{"compound": "Pb6 S2 Se3 Te1", "space_group": "P-3m1, trigonal", "system": "neutral native S interstitial, 36-atom cell, chemical potentials of the pure elements", "method": "PET-MAD-S 1.6 (machine-learned potential)", "formation enthalpy [eV]": 1.27}
{"compound": "Ag1 S2 Se1 Y4", "space_group": "P2/m, monoclinic", "system": "neutral Ag-on-Se antisite, 32-atom cell, chemical potentials of the pure elements", "method": "DFT (LDA)", "remark": "doubtful: it includes the strain energy of another functional's geometry", "formation enthalpy [eV]": 3.43}
{"compound": "P3 S1 Sc8 Te3", "space_group": "R-3m, rhombohedral", "system": "neutral Te-on-Sc antisite (5-fold site), 30-atom cell, chemical potentials of the pure elements", "method": "PET-MAD-S 1.6 (machine-learned potential)", "formation enthalpy [eV]": -1.19}
{"compound": "Ge2 Mo1 Si2 W1", "space_group": "P4/mmm, tetragonal", "system": "neutral Si-on-Mo antisite, 24-atom cell, chemical potentials of the pure elements", "method": "hybrid DFT (HSE06)", "remark": "doubtful: it includes the strain energy of another functional's geometry", "formation enthalpy [eV]": 5.50}
{"compound": "HfZr3Co4", "space_group": "Pmmm", "system": "neutral Co-on-Zr antisite (site 1 of 2), 32-atom cell, from the pure elements", "method": "DFT (r2SCAN)", "formation enthalpy [eV]": -4.71}
{"compound": "Mg1 Sc3 Se8 Y3", "space_group": "R-3m, rhombohedral", "system": "neutral Sc-on-Se antisite (5-fold site), 30-atom cell, chemical potentials of the pure elements", "method": "DFT (LDA)", "remark": "doubtful: it includes the strain energy of another functional's geometry", "formation enthalpy [eV]": 3.40}
{"compound": "Ir1 Pt3 Sb8", "space_group": "R-3, rhombohedral", "system": "neutral vacant Sb site (next to 3 Pt and 1 Sb), 24-atom cell, chemical potentials of the pure elements", "method": "DFT (PBEsol)", "formation enthalpy [eV]": 2.92}
{"compound": "Hg1 S1 Se2 Zn2", "space_group": "P3m1, trigonal", "system": "neutral S-on-Se antisite (next to 3 Hg and 1 Zn), 24-atom cell, chemical potentials of the pure elements", "method": "DFT (PBEsol)", "formation enthalpy [eV]": -0.22}
{"compound": "Pt4 S4 Se6 Ti1", "space_group": "P3m1, trigonal", "system": "neutral Pt-on-Se antisite (site 3 of 6), 45-atom cell, chemical potentials of the pure elements", "method": "r²SCAN+D3(BJ)", "formation enthalpy [eV]": 0.99}
{"compound": "Ag2 Ir1 Zn5", "space_group": "C2/m, monoclinic", "system": "neutral Ag-on-Ir antisite, 32-atom cell, chemical potentials of the pure elements", "method": "DFT (r2SCAN)", "formation enthalpy [eV]": 1.02}
{"compound": "As1 Ca3 P2", "space_group": "P-62m, hexagonal", "system": "neutral native As interstitial, 36-atom cell, chemical potentials of the pure elements", "method": "DFT (PBEsol)", "formation enthalpy [eV]": 1.26}
{"compound": "LaPd9In2", "space_group": "P4/mmm", "system": "neutral La-on-In antisite, 24-atom cell, from the pure elements", "method": "MACE-MPA-0 (machine-learned potential)", "formation enthalpy [eV]": -1.50}